Calculations on CdSe in P3121, No. 152 with DFT-PBEsol yield an average DOS within approximately ±0.2 eV of the Fermi level of 0.012 states/eV per atom.

With DFT-r2SCAN, we obtain for Si3Ge6C in R3m, No. 160 (+1% uniaxial strain along [0001]) an average DOS within approximately ±0.2 eV of the Fermi level of 0.052 states/eV per atom, an energy difference ΔE with respect to the unstrained lattice of 1.127 meV per atom and a uniaxial stress (tension positive) of 1.891 GPa.

Calculations on CoGe in P63/mmc with MS2 yield an average DOS within approximately ±0.2 eV of the Fermi level of 0.469 states/eV per atom.

With DFT-r2SCAN, we obtain for LuAgSi in P-62m (+1.12% shear strain between [1-100] and [11-20]) an average DOS within approximately ±0.2 eV of the Fermi level of 0.127 states/eV per atom, an energy difference ΔE with respect to the unstrained lattice of 0.460 meV per atom and a shear stress τ of 0.698 GPa.

With HISS, we obtain for Pt2Pd3Si4 in P3m1 an average DOS within approximately ±0.2 eV of the Fermi level of 0.254 states/eV per atom.

With rSCAN, we obtain for Sr2Pd4As3Pb in P-4m2, No. 115 (-0.75% biaxial strain in the (110) plane) an average DOS within approximately ±0.2 eV of the Fermi level of 0.536 states/eV per atom.

With DFT-r2SCAN, we obtain for TaLi5Zn4 in P4/mmm, No. 123 (remark: doubtful) an average DOS within approximately ±0.2 eV of the Fermi level of 0.447 states/eV per atom.

With DFT-r2SCAN, we obtain for Ni3Sb4 in C2/m, No. 12 (at 7.5 GPa) an average DOS within approximately ±0.2 eV of the Fermi level of 0.444 states/eV per atom.